At the r2SCAN meta-GGA level, Ag2SiTeO6 (space group R3, no. 146) shows a hole eff. mass (directional harmonic avg.) of 1.642 m_e.
According to EV93, MgCdSnS3 (space group P3m1, no. 156) has a hole eff. mass (directional harmonic avg.) of 0.621 m_e.
At the DFT (PBEsol) level, BaGa2Te4 (space group P4/nbm, no. 125) shows an E_f of -0.77 eV per atom.
According to r2SCAN meta-GGA, TiSi4C5 (space group I-4) has a crystallographic density Dx of 3.362 g/cm3, a mean distance to the closest neighbouring atom of 1.902 Å, a lattice parameter a of 6.996 Å, a cell parameter along the c axis of 4.445 Å and an average Ti-site bond length (4 nearest neighbors) of 2.030 Å.
At the DFT (PBEsol) level, HgGa4As4Te (space group R3m, no. 160) (remark: without LO-TO splitting) shows a highest-frequency Γ mode without LO–TO splitting of 256 cm^-1.
According to LDA (VWN), PtNi2Zn (space group I-4m2, no. 119) has a magnetic moment of 0.21 Bohr magnetons per atom.
According to MACE-MPA-0 (machine-learned potential), BaPdZn2 (space group R-3m, no. 166) has a cell volume per atom of 25.1 A^3/atom.
According to HSE06 hybrid DFT, Ge3SbGaTe6 (space group R3m, no. 160) has a calculated Eg of 0.00 eV.
At the SOGGA11 level, NbMo4Pt2Ru (space group P-4m2, no. 115) shows an E_f of -0.26 eV per atom.
At the PET-OMAD-S (machine-learned potential) level, In7P4Sb3 (space group R3m, no. 160) shows a Hill shear modulus of 22.91 GPa, a Hill-averaged Young's modulus of 59.99 GPa, a single-crystal elastic constant C11 of 85.30 GPa, a single-crystal elastic constant C12 of 35.85 GPa, a single-crystal elastic constant C13 of 33.44 GPa and a single-crystal elastic constant C33 of 96.51 GPa.
According to DFT (PBEsol), V4GePN2 (space group P-6m2, no. 187) has a cell volume per atom of 11.0 A^3/atom.
According to DFT (PBEsol), Be3ZnS2Se2 (space group R3m) (-3% biaxial strain in the (0001) plane) has a lowest optical phonon frequency at Γ (imaginary shown as negative) of 57.36 cm^-1, an average ε∞ of 6.148, a mean long-wavelength refractive index of 2.480 and a birefringence (ne − no) of 0.056.
According to PET-OMAD-S (machine-learned potential), Nb5WSn2 (space group P-4m2, no. 115) has a single-crystal elastic constant C44 of 50.12 GPa, a νH of 0.338, an isotropic aggregate VP of 4.939 km/s, a shear sound speed (polycrystalline) of 2.446 km/s and a Debye temperature derived from elastic moduli of 312.7 K.
At the r²SCAN-L level, Zr3Mg (space group Pmmm, no. 47) (remark: doubtful) shows a mean Fermi velocity ⟨vF⟩ of 2.198 10⁵ m/s.
At the MACE-MPA-0 (machine-learned potential) level, Au2In (space group I4/mmm, no. 139) (remark: without LO-TO splitting) shows a highest-frequency Γ mode without LO–TO splitting of 140 cm^-1.
According to r²SCAN-L, TiMnIrNi (space group Pmmm, no. 47) (remark: not the ground state) has a magnetic moment of 0.92 Bohr magnetons per atom.